step CH3OH* → CH3O* + H* on hfac-precovered Rh(111) (1.3 hfac/nm²), 1.57 nm² cell, hfac: hexafluoroacetylacetonate by rev-vdW-DF2 (remark: this method missed its lab check on clean surfaces' barriers; the barrier may be too high, as the path starts above the reactants' lowest state) → activation barrier from the adsorbed reactant 1.28 eV, reverse activation barrier from the separately adsorbed products 1.13 eV
Ru(CH2CHCHCH2)(CO)3* → Ru(CO)3* + CH2CHCHCH2* on Ru(0001) precovered with 10.1 O atoms/nm², 1.59 nm² cell by RPBE//rev-vdW-DF2 (remark: a ligand is bound by another atom than usual; the barrier may be too high, as the path starts above the reactants' lowest state; only an estimate, as no saddle converged; the reactant is unbound in this method, so this means little; the top lies below the separated reactants or products) → activation barrier from the adsorbed reactant -0.44 eV
the reaction HCHO* → HCO* + H* on Mo(110) precovered with 3.6 PF3 per nm², 1.12 nm² cell by r²SCAN+rVV10//rev-vdW-DF2 (remark: the same calculation in rev-vdW-DF2 missed its lab check on clean surfaces' barriers) → activation barrier from the adsorbed reactant 0.51 eV, reverse activation barrier from the separately adsorbed products 0.90 eV, energy of the transition state less that on the clean surface, both relative to the gas 0.03 eV